Computed values

crystal; system; theory; remark; result
a-InGaO (In:Ga = 1:2); "O atom (bonded to 3 Ga; 3.94 Å from the defect) at an O vacancy (charge +2; the missing O was bonded to 3 Ga; nearest metals Ga at 2.0 Å, Ga at 2.1 Å, Ga at 2.2 Å, In at 3.2 Å and Ga at 3.7 Å)"; HSE06 on r2SCAN geometries; "such values missed their lab check; a learned potential made the glass; includes a lasting rearrangement of the glass"; C_Q(¹⁷O) 5.32 MHz
p(2×2)-reconstructed Si(100) (initially bare, buckled dimers) after an uptake of 8.5 F atoms nm⁻²; one impact of a neutral 25 eV Ar atom, normal incidence, impact parameter 0.78 Å to F (1.4 Å above the top) and 0.24 Å to Si (0.1 Å below the top), slab at 0 K; r2SCAN molecular dynamics; one trajectory, not a mean; "kinetic energy of the retained atoms at the end of the 517 fs run 4.63 eV; potential energy change at the end of the simulation (517 fs) 10.80 eV; energy lost to the surrounding solid (modeled as damping) by the end of the simulation at 517 fs 9.42 eV"
zinc blende GeSi; Rh_Ge center, ordered cell, neutral defect with 1 unpaired spin; DFT (r2SCAN); rough, as its electronic state depends on the k-points; "rhodium–silicon distance for the 3 closest silicon neighbors 2.30 angstrom; k_stretch(Rh–Si) for the 3 nearest Si atoms 8.9 eV/Å²; d(Rh–Si) for the 4th nearest Si atom 2.33 angstrom; spring constant along the line from rhodium to the 4th closest silicon atom 8.4 eV/Å²"
boundary diffusion of the substitutional-Ru/Al-site-vacancy pair along the Σ3 (111) symmetric tilt boundary with [1-10] tilt axis in CsCl-type IrAl; -; DFT (r2SCAN); "not checked against measurements; not relaxed in its magnetic state"; "ΔE_m ([1-10]) 1.73 eV; ΔE_m ([11-2]) 1.73 eV; migration barrier along the easiest direction, referenced to bulk -2.04 eV; migration barrier in the easiest direction minus the bulk's, plus the segregation energy -1.78 eV"